transition-state theory on RPBE//r²SCAN+rVV10 run on Ge(001)-(2×1), bare except at the reaction site, reaction CH2* → CH* + H* (decomposition of an adsorbed fragment; the group's H moves to a surface Ge atom that is two bonds from its site) bridging the two atoms of one dimer (Ge and Ge), A = 2.56 nm² per surface cell (remark: r2SCAN+rVV10 missed its lab check on barriers; other bonds change too; the surface rearranged as it relaxed) finished: lg(k/s⁻¹), path start → TS, at 300 °C = -7.4, lg(k/s⁻¹), path start → TS, at 400 °C = -4.3, lg(k/s⁻¹), path start → TS, at 500 °C = -2.0
r²SCAN+rVV10//rev-vdW-DF2 run on Al(CH3)2Cl* → Al(CH3)Cl* + CH3* on Al-terminated Al3Ta(110) with 17.2 preadsorbed Al atoms/nm², in-plane cell area 1.4 nm² (remark: the same calculation in rev-vdW-DF2 missed its lab check on clean surfaces' barriers) finished: forward activation barrier from the adsorbed reactant = 0.28 eV, apparent activation barrier, referenced to the gas-phase reactant = -0.63 eV
r²SCAN+rVV10 run on Si30B8O72 glass (a borosilicate with cation ratio B:Si = 4:15), one H2O molecule, solute at rest in its lowest-energy site in one amorphous cell, centred 2.04 Å from the nearest atom of the solute-free host, minimum solute–host separation r(O–B) = 1.63 Å (remark: the glass is a bond-switching model) finished: highest harmonic frequency of the guest (host atoms fixed) = 3550 cm-1, 2nd highest harmonic eigenfrequency of the guest with the glass immobilised = 3300 cm-1, 3rd highest harmonic frequency of the guest (host atoms fixed) = 1640 cm-1, 4th highest harmonic frequency from the guest-only partial Hessian = 950 cm-1, 5th highest harmonic frequency from the guest-only partial Hessian = 870 cm-1, 6th highest harmonic frequency from the guest-only partial Hessian = 540 cm-1
r²SCAN+rVV10 run on HfO2:Sc,H (antipolar Pbca, Sc = 3.12% of cations, H = 1.56% of anions), unstressed, disorder represented by a single Hf31ScO63H quasirandom cell finished: unit-cell volume per cation site = 32.85 Å^3
optB88-vdW//rev-vdW-DF2 run on reaction 5 MoO2Cl2(g) + 11 Si2Cl6(g) + 10 H2(g) -> Mo5Si3(s) + 19 SiCl4(g) + 10 H2O(g), per formula unit of Mo5Si3 (remark: this method missed its lab check, putting depositions too far uphill) finished: ΔE_rxn (electronic) = -6.64 eV, Gibbs free energy change at 200 °C for gaseous reactants and products each at 1 bar = -6.50 eV, Gibbs free energy change at 300 °C for gaseous reactants and products each at 1 bar = -6.76 eV, Gibbs free energy change at 400 °C for gaseous reactants and products each at 1 bar = -6.97 eV
DFT (PBEsol) run on a single Bi adatom at an A step (with a square microfacet) of Ir(111) (remark: the same calculation in r2SCAN+rVV10 missed its lab check on barriers) finished: Ed on the upper terrace (hop mechanism) = 0.264 eV, energy barrier for hops parallel to the step, at its lower edge = 0.596 eV, activation energy for hopping down over the step edge, starting at the upper edge = 0.201 eV, additional step-edge barrier for hopping down, taken as descent saddle energy minus terrace saddle energy = -0.086 eV
B3LYP-D4/C-PCM with no outer waters run on [Au(HSO4)(H2O)3]²⁺(aq), square planar, singlet, ligand bound by 1 sulfuryl O, protonated at sulfuryl O; ligand, in any protonation state: sulfate finished: highest harmonic vibrational frequency = 3682 cm-1
hybrid DFT (HSE06) run on ordered Hf0.5Zr0.5O2 (space group Pc), Mg on the Hf site next to W on the Hf site, ferroelectric orthorhombic phase with alternating (001) planes of Hf and Zr, q = +1, S = 1/2, near-C1 symmetry finished: net spin magnetization summed over all Hf sites = -0.01 electrons, net spin magnetization summed over all Mg sites = 0.00 electrons, net spin magnetization summed over all O sites = 1.03 electrons, net spin magnetization summed over all W sites = 0.00 electrons, net spin magnetization summed over all Zr sites = -0.02 electrons